Calculated properties

Formula, System, Functional, Remark, Result
otherwise clean Si0.5Ge0.5(001)-2×1 with its in-plane lattice constant fixed to that of Si (strain −2.0%), "reaction BH* → B* + H* (decomposition of an adsorbed fragment; the group's H moves to a surface Si atom that is two bonds from its site) bridging the two atoms of one dimer (Si and Si), cell cross-section 2.36 nm² parallel to the surface", r2SCAN+rVV10, one random arrangement of the alloy, formed H-Si bond length in the final state (FS) 1.49 angstrom
clean Si(001)-(2×1) apart from the reaction site, "reaction SiHCl2* → SiCl2* + H* (decomposition of an adsorbed fragment; the group's H moves to a surface Si atom that is three or more bonds from its site, and its Si atom bonds to a surface Si atom that is two bonds from its site) at the two atoms of one dimer (Si-SiHCl2 and Si-H), cell cross-section 2.36 nm² parallel to the surface", r2SCAN+rVV10, -, formed H-Si bond length in the final state (FS) 1.49 angstrom; length of the newly formed Si-Si bond in the product 2.42 angstrom